Calculated properties

A Si atom (in C3H9OSi; bonded to O and 3 C) of reacted SiMe3(OH) (split into C3H9OSi (on Zr) and H (on O)) on clean monoclinic ZrO₂(1̄11) slab (at a coverage of 0.75/nm²) was studied in HSE06 ΔSCF on r2SCAN+rVV10 geometries (remark: not checked against measurements; other products may be lower), where its core-level Si 2p3/2 binding-energy shift (relative to Si bonded to O and 3 C in gaseous SiMe3(OH)) equals -1.07 eV. Within PBEsol + harmonic transition-state theory on rescaled r2SCAN geometries and vibrations, migration of the S interstitial in TaN in P6̄m2, hexagonal (ground state S_N with the N atom pushed out, fast direction lying in (001), p(S₂) = 1 bar, infinite dilution, compound formation suppressed) (remark: not checked against measurements; the small cell strains the interstitial, raising its energy; the small cell strains the saddle, raising its energy; a lower path may have been missed) is found to have a log10 of the permeability in atoms/(m s) (100 °C) of -122.6, a log10 of the permeability in atoms/(m s) (400 °C) of -60.3 and a log10 of the permeability in atoms/(m s) (800 °C) of -31.4.